Computed values

copper indium oxide (CuIn5O8) in F-43m, no. 216, V_In⁰ defect (4-fold site), pure-element reservoirs, 28-atom supercell by PBE → formation energy 5.37 eV
WSeTe in P-6m2 by r2SCAN+D3(BJ) → calculated widest gap near the Fermi level 0.618 eV, calculated gap between filled and empty levels 0.618 eV
cadmium mercury zinc sulfide (CdHgZn2S4) in P3m1, no. 156 by HSE06@PBE → calculated band gap 1.81 eV
Cs2PtCl3I3 in R3m by PBE (remark: without LO-TO splitting) → highest zone-center phonon 282 cm⁻¹
tungsten molybdenum chromium nitride (WMo2CrN4) in P-3m1, no. 164 by PBE → density of states within about 0.4 eV of the Fermi level 0.518 states/eV per atom
Ge3Sn3N8 in C2, no. 5, V_N⁰ defect (site 2 of 4), 28 atoms per supercell by PBEsol → mean outward shift of the defect site's first shell of neighbours -0.137 Å, largest shift of a host atom 0.310 Å
TaInSe2 in P-6m2, (11-20) surface, 10.2 Å film by PBEsol → density of states within about 0.2 eV of the Fermi level 0.366 states/eV per atom
LiAgF2 in Pmn21, (100) surface, 9.4 Å film by HSE06@PBE → electron affinity 4.70 eV
Rb-K-Tl-Bi compound RbKTl4Bi2 in R-3m, no. 166 by LDA (remark: doubtful: it includes the strain energy of another functional's geometry) → formation energy -0.20 eV per atom
GaS in R-3m, sheet, 2 layers by HSE06@PBE → electron affinity 3.46 eV
(110)-oriented MoSi2-type PdTi2 surface, 8.8 Å thick by PBE → work function 4.01 eV
LiZnSb in F-43m by r2SCAN → calculated band gap 1.24 eV
spinel germanium nitride, Ga_Ge defect (4-fold site), 1 out of 12 by PBEsol (remark: doubtful: the moment doesn't fit the electron count, so bands are partly filled on this k-mesh) → net spin moment of the cell 0.776 μB, largest spin moment on one atom 0.034 μB
(10-10)-oriented wurtzite mercury telluride surface in P6_3mc, no. 186, 12.0 Å thick by PBEsol → ionization energy 4.87 eV; vs experimental value: HgTe (F-43m): ionisation energy 5.5 eV (photoelectric threshold)
ZnGeN2 (zinc germanium nitride) in P3m1, no. 156, Zn_Ge⁰ defect, 36 atoms per supercell by PBEsol (remark: doubtful) → net spin moment of the cell 0.122 μB, largest spin moment on one atom 0.025 μB
niobium tungsten selenide (NbWSe4) in P-6m2, no. 187, As_Se defect (next to 3 W), 1 out of 16 by GFN1-xTB (tight binding) → density of states within about 0.4 eV of the Fermi level 0.740 states/eV per atom
AuI (gold(I) iodide) in P4_2/ncm, no. 138 by rVV10 → hole mass (harmonic mean over directions) 0.485 m_e
hafnium zirconium tin sulfide (Hf2Zr2SnS10) in P-3m1, no. 164, Sn_Zr⁰ defect, 45 atoms per supercell by PBE+D3(BJ) (remark: doubtful) → calculated widest gap near the Fermi level 0.332 eV
Mo2SSe3 in P3m1, no. 156, V_Mo⁰ defect (next to 3 S and 3 Se), 24 atoms per supercell by r2SCAN+D3(BJ) (remark: doubtful) → net spin moment of the cell 0.400 μB, largest spin moment on one atom 0.227 μB
Co-Cu-Al compound CoCuAl, (100) slab, ~7 Å thick by r2SCAN (remark: doubtful) → work function 4.29 eV
vacancy-ordered double perovskite potassium hexabromoplatinate(IV), (111) surface, 11.5 Å thick by PBE → surface energy 0.06 J/m²
osbornite (titanium nitride) by PBEsol → density of states within about 0.2 eV of the Fermi level 0.424 states/eV per atom, mean Fermi velocity 7.021 10⁵ m/s
Cu in Fm-3m, (110) surface, 6.2 Å film by PBE → surface energy 1.95 J/m²; vs experimental value: Cu (Fm-3m): mean surface energy 1.73 J/m² (at high temperature, zero creep)
(110)-oriented AgO4I surface in I-42m, no. 121, 3.7 Å thick by HSE06@PBE → calculated band gap 2.91 eV; vs experimental value: bulk AgO4I (I41/a): optical gap 1.69 eV (powder, direct, UV-vis diffuse reflectance)